Computed values

| compound | symmetry | functional | G [GPa] | E-modulus [GPa] |
|---|---|---|---|---|
| tetragonal NiZnAs | P4/nmm, no. 129 | r²SCAN | 50 | 132 |
| monoclinic K₃Mo₂O₈ | C2/c, no. 15 | r2SCAN+U | 11 | 30 |
| monoclinic NaPb₂BiSe₄ | C2/m, no. 12 | r2SCAN+rVV10 | 25 | 64 |
| trigonal Ti₃Te₂O₁₂ | P3̄1c, no. 163 | r²SCAN | 63 | 160 |
| SnB6 | R-3m | r²SCAN | 57 | 146 |
| KTi6N8 | P21/m | GGA-PBEsol | 49 | 131 |
| hexagonal UTaC₂ | P6₃/mmc, no. 194 | r²SCAN | 144 | 362 |
| hexagonal WRu₃ | P6₃/mmc, no. 194 | r²SCAN | 176 | 449 |